{"formula": "tetragonal Li2MgTiCu2Ga2", "sg": "P-4m2, tetragonal", "xc": "DFT-PBEsol", "volume [Å³ per atom]": 13.5}
{"formula": "orthorhombic YW4B", "sg": "Pmmn, orthorhombic", "xc": "DFT-r2SCAN", "volume [Å³ per atom]": 16.4}